Crystal & Symmetry & Case & measured & Functional & Remark & Result \\
\hline
MgCdSi2As4 & I-4 & O on As's site & - & r2SCAN with HSE06 band edges & - & ε(+1/0) − E$_{v}$ 0.60 eV; donor ionization energy (+1/0) 1.28 eV; acceptor ionization energy (0/−1) 0.94 eV; E$_{c}$ − ε(0/−1) 0.94 eV \\
Zr$_{2}$N$_{2}$Se & P6$_{3}$/mmc, #194 & N$_{\mathrm{i}}$ & - & r2SCAN with HSE06 band edges & - & ε(+1/0) − E$_{v}$ 0.32 eV; donor ionization energy (+1/0) 0.84 eV; acceptor ionization energy (0/−1) 0.71 eV; E$_{c}$ − ε(0/−1) 0.45 eV; ε(−1/−3) − E$_{v}$ 0.98 eV; E$_{c}$ − ε(−1/−3) 0.17 eV \\
rutile germania & P4$_{2}$/mnm, #136 & N$_{\mathrm{O}}$–F$_{\mathrm{O}}$ center & - & PBE0 & F_O–N_O(+4) may not be converged & ε(+4/+1) − E$_{v}$ 0.54 eV \\
α-aluminium fluoride & R$\bar{3}$c, #167 & V$_{\mathrm{F}}$ & - & DFT-HSE06 & - & ε(+1/0) − E$_{v}$ 7.46 eV; donor ionization energy (+1/0) 3.06 eV; acceptor ionization energy (0/−1) 7.84 eV; E$_{c}$ − ε(0/−1) 2.68 eV \\
La$_{3}$BO$_{3}$N$_{2}$ & Pnma, #62 & C$_{\mathrm{O}}$, 4c lattice site at (0.4, 0.25, 0.42) in reduced coordinates & - & r2SCAN with HSE06 band edges & - & ε(−1/−2) − E$_{v}$ 1.98 eV; E$_{c}$ − ε(−1/−2) 0.17 eV \\
zinc gallium selenide & P$\bar{4}$2m, #111 & N$_{\mathrm{Se}}$ & - & r2SCAN with HSE06 band edges & further charges may be stable & acceptor ionization energy (0/−1) 0.86 eV; E$_{c}$ − ε(0/−1) 1.32 eV \\
germanium & - & Bi$_{\mathrm{Ge}}$ & Ge (Fd-3m): defect level below the conduction band 0.012 eV (for Bi, donor, impurity concentration below 5e15 cm-3), defect level below the conduction band 12.8 meV (for Bi, donor) & r2SCAN with HSE06 band edges & - & ε(+1/0) − E$_{v}$ 0.76 eV; donor ionization energy (+1/0) 0.00 eV \\
CaGeO3 & P-1 & V on Ge's site, site 2i at 0.28 0.77 0.5 & - & r2SCAN with HSE06 band edges & - & ε(+1/0) − E$_{v}$ 3.33 eV; donor ionization energy (+1/0) 1.89 eV; ε(0/−2) − E$_{v}$ 4.62 eV; E$_{c}$ − ε(0/−2) 0.60 eV \\